Simulation summary

| formula | symmetry | case | theory | remark | surface formation energy [J/m^2] |
|---|---|---|---|---|---|
| Nb4NiAs (niobium nickel arsenide) | No. 124 | (101)-oriented surface, 3.9 Å thick film | PBEsol | - | 2.12 |
| La3AuS6 (lanthanum gold sulfide) | No. 2 | (110)-oriented surface, 3.6 Å thick film | PBEsol | - | 0.55 |
| BiO8SbSc2 | No. 65 | (010)-oriented surface, 10.4 Å thick film | TM | doubtful: it includes the strain energy of another functional's geometry | 0.83 |
| intermetallic BaMgPt2Al | No. 119 | (100)-oriented surface, 8.6 Å thick film | rVV10 | doubtful: it includes the strain energy of another functional's geometry | 1.04 |